Computed values

| Crystal | Space group | Theory | Result |
|---|---|---|---|
| La1 Ni1 O3 | R3̄c | PBEsol+DMFT | largest local d moment surviving at long times in the paramagnet 0.548 μB; maximum instantaneous local moment of a d shell 1.343 μB |
| CoPt4Ni | P4/mmm | PBEsol+DMFT | largest local d moment surviving at long times in the paramagnet 1.425 μB; maximum instantaneous local moment of a d shell 1.835 μB; mass enhancement factor 2.213 |